DFT results

transition-state theory on optB88-vdW//r2SCAN+rVV10 gives the reaction Ru(dmbd)(CO)3 → Ru(CO)3* + dmbd* (Ru(dmbd)(CO)3 = tricarbonyl(2,3-dimethylbutadiene)ruthenium) at a full inhibitor layer of pyridine (bound by pyridine → C5H4N* + ½ H2; 4.5 per nm²) on pristine (100) surface of TiN (1.78 nm² cell, gas at 10 Pa) (remark: not checked against measurements; from a constrained structure, not a true saddle; with estimated vibrations) a log10 of the reactive sticking probability at 250 °C of -59.4.
transition-state theory on optB88-vdW//r2SCAN+rVV10 predicts that the reaction [CH3S]* + MoCl5 → Cl* + [CH3S]MoCl4* at a full inhibitor layer of methanethiol (bound by MeSH → CH3S* + ½ H2; 8.1 per nm²) on W(110) (clean surface) (1.48 nm² cell, gas at 10 Pa) (remark: not checked against measurements; a lower path may exist; each molecule is taken to wait as the bound ion; from a constrained structure, not a true saddle; with estimated vibrations) has a log10 of the reactive sticking probability at 400 °C of -13.6.
transition-state theory on optB88-vdW//r2SCAN+rVV10 gives the reaction Mo(C6H6)2 → Mo(C6H6)* + C6H6 at a full inhibitor layer of (dimethylamino)trimethylsilane (bound by SiMe3(NMe2) + H* → SiC3H9* + C2H7N; 2.7 per nm²), less one molecule per cell, on amorphous Al2O3 with 7.2 OH per 100 Å² of surface (1.11 nm² cell, gas at 10 Pa) (remark: not checked against measurements; a structure isn't fully relaxed; from a constrained structure, not a true saddle; one patch of a glass that a learned potential made; the slab has a lower form; the true top may be higher; with estimated vibrations) a log10 of the reactive sticking probability at 250 °C of -12.2.